At the transition-state theory on HSE06-D3(BJ)//r2SCAN+rVV10 level, the reaction HfCl4 → HfCl3* + Cl* at a full inhibitor layer of benzotriazole (bound by benzotriazole + OH* → C6H4N3* + H2O; 4.2 per nm²), less one molecule per cell, on amorphous HfO2 with 6.7 OH/nm² (10 Pa gas pressure, 1.19 nm² cell) (remark: not checked against measurements; from a constrained structure, not a true saddle; one patch of a glass that a learned potential made; other bonds change too; the top may be a constrained point on the way into the layer; with estimated vibrations) shows a log10 of the back-reaction rate constant in s⁻¹ at 250 °C of 2.4. According to transition-state theory on optB88-vdW//r2SCAN+rVV10, the reaction [C4H9S]* + AlHMe2 → Me* + [C4H9S]AlHMe (AlHMe2 = hydridodimethylaluminium) at a full inhibitor layer of butanethiol (bound by BuSH → C4H9S* + ½ H2; 5.6 per nm²) on bare TiN(100) (1.78 nm² cell, gas at 10 Pa) (remark: not checked against measurements; from a constrained structure, not a true saddle; in the adsorbed product the ligand only bridges to the surface; other bonds change too; the reference layer relaxed to a lower form; the top may be a constrained point on the way into the layer; with estimated vibrations) has a log10 of the back-reaction rate constant in s⁻¹ at 250 °C of 8.7. At the transition-state theory on r2SCAN+rVV10 level, the reaction Mo(CO)6 → Mo(CO)5* + CO* at a full inhibitor layer of 2,2,6,6-tetramethyl-3,5-heptanedione (enol) (bound by Hthd → C11H19O2* + ½ H2; 1.3 per nm²) on bare Mo(110) (1.54 nm² cell, gas at 10 Pa) (remark: not checked against measurements; from a constrained structure, not a true saddle; the rate leaves out the wait in a deeper state, so may be far too fast; the top may be a constrained point on the way into the layer; with estimated vibrations) shows a log10 of the back-reaction rate constant in s⁻¹ at 250 °C of -29.6 and a log10 of the reactive uptake coefficient at 250 °C of -2.6. At the transition-state theory on optB88-vdW//r2SCAN+rVV10 level, the reaction Ru(C5H5)* + H2 → RuH(C5H5)* + H* (with that H on an atom that held the fragment) on OH-terminated amorphous Ta2O5 (4.7 OH per nm²) carrying O-Ru(C5H5)* formed via O-H* + RuCp2 → O-Ru(C5H5)* + CpH (10 Pa gas pressure, 1.27 nm² cell) (remark: not checked against measurements; one patch of a glass that a learned potential made; the slab has a lower form) shows a log10 of the back-reaction rate constant in s⁻¹ at 250 °C of 6.6. According to transition-state theory on optB88-vdW//r2SCAN+rVV10, the reaction Hf(NMe2)4 → C8H23HfN4* + H* (by C-H scission; Hf(NMe2)4 = tetrakis(dimethylamido)hafnium) at a full inhibitor layer of pentanenitrile (bound by BuCN → C5H8N* + ½ H2; 2.7 per nm²) on bare tungsten(110) (10 Pa gas pressure, 1.48 nm² cell) (remark: not checked against measurements; a product has no bond to the surface, and might desorb; with estimated vibrations) has a log10 of the back-reaction rate constant in s⁻¹ at 250 °C of 10.7. At the transition-state theory on r2SCAN+rVV10 level, the reaction Ru(acac)2(CO)2 → C12H13O6Ru* + H* (by C-H scission; Ru(acac)2(CO)2 = bis(acetylacetonato)dicarbonylruthenium) on bare cobalt(0001) (10 Pa gas pressure, 1.47 nm² cell) (remark: this method missed its lab check on sticking probabilities; a higher saddle may lie on the way; an unconfirmed saddle; from a constrained structure, not a true saddle) shows a log10 of the back-reaction rate constant in s⁻¹ at 250 °C of 4.4 and a log10 of the reactive uptake coefficient at 250 °C of 0.0. According to transition-state theory on r2SCAN+rVV10, the reaction Ru(tmm)(CO)3 → C7H5O3Ru* + H* (by C-H scission; Ru(tmm)(CO)3 = tricarbonyl(trimethylenemethane)ruthenium) on bare rhodium(111) (10 Pa gas pressure, 0.99 nm² cell) (remark: this method missed its lab check on sticking probabilities; other bonds change too; r2SCAN+rVV10's magnetism here may be an artefact) has a log10 of the back-reaction rate constant in s⁻¹ at 250 °C of 6.5 and a log10 of the reactive uptake coefficient at 250 °C of 0.0. According to transition-state theory on optB88-vdW//r2SCAN+rVV10, the reaction [C4H7O]* + MoO2Cl2 → Cl* + [C4H7O]MoO2Cl* at a full inhibitor layer of butanal (bound by butanal → C4H7O* + ½ H2; 3.8 per nm²) on bare ruthenium(0001) (10 Pa gas pressure, 1.57 nm² cell) (remark: not checked against measurements; from a constrained structure, not a true saddle; with estimated vibrations) has a log10 of the back-reaction rate constant in s⁻¹ at 400 °C of 12.0.